{"formula": "Pd₈TeSe₂", "sg": "C2/m", "xc": "r2SCAN meta-GGA", "colour parameter L*": 77, "CIELAB a*": 3, "CIE b*": 2, "chroma C*": 3}